Simulation summary

crystal  space group  system  theory  remark  result
Ti2CSb  R-3m  N substituting for C, 1 in 7  LDA+SOC  doubtful: it includes the strain energy of another functional's geometry  substitution energy -2.19 eV
Zr4Zn3Al  P4/mmm  (110) surface, 6.5 Å film  hybrid DFT (HSE06)  -  computed Eg 0.00 eV
Pb3Sn2SeTe4  I4/mmm, No. 139  (110) slab, slab thickness = 12.6 Å  optPBE-vdW  -  CBM depth below vacuum 3.79 eV
RuRh3  P6_3/mmc, No. 194  (0001) slab, slab thickness = 8.6 Å  DFT-LDA  doubtful: it includes the strain energy of another functional's geometry  surface energy per unit area 2.71 J/m²